Simulation summary

When V6C3P (R3) is calculated with WC, the density of states within about 0.2 eV of the Fermi energy is 0.771 states/eV per atom.
When WGaBr6 (F-43m) is calculated with HSE, the density of states within about 0.2 eV of the Fermi energy is 0.900 states/eV per atom.
We ran r2SCAN+rVV10 on Mg2Au5P2 (P4/mmm) and found that its density of states within about 0.2 eV of the Fermi energy is 0.244 states/eV per atom.
When Re2SSeTe2 (R3m) is calculated with r2SCAN+D3(BJ), the density of states within about 0.2 eV of the Fermi energy is 0.814 states/eV per atom.
When Ta2HfS2Se4 (P3m1) (at 3 GPa) is calculated with rev-vdW-DF2, the density of states within about 0.2 eV of the Fermi energy is 0.611 states/eV per atom.
When D022 NbPd3 (+2.4% biaxial strain parallel to (001), zero out-of-plane strain) is calculated with GGA-PBEsol, the density of states within about 0.2 eV of the Fermi energy is 0.504 states/eV per atom, the mean Fermi speed is 4.327 10⁵ m/s, the E_strain is 24.85 meV atom⁻¹ and the mean in-plane stress σ∥ (positive = tensile) is 10.64 GPa.
When HfTa2Fe3 (P4/mmm) is calculated with DFT-LDA, the density of states within about 0.2 eV of the Fermi energy is 0.829 states/eV per atom, the spin polarization near the Fermi level is 65.19 % and the largest atomic spin magnetic moment is 0.856 μ_B.
When NaMnAs2 (I4/mmm) (at 1.5 GPa) is calculated with GAM, the density of states within about 0.2 eV of the Fermi energy is 0.422 states/eV per atom and the largest atomic spin magnetic moment is 3.209 μ_B.